We ran DFT-PBEsol on the (110) surface of CoNiB2 in Amm2 (5.2 Å film) and found that its calculated band gap is 0.00 eV. In the lab, Ge2As2Te5 (P-3m1) shows a = 4.084, c = 17.01 Å (trigonal). We ran rev-vdW-DF2 on Ge2As2Te5 in P-3m1 and found that its lattice constant a is 4.144 Å and its lattice constant c is 16.70 Å.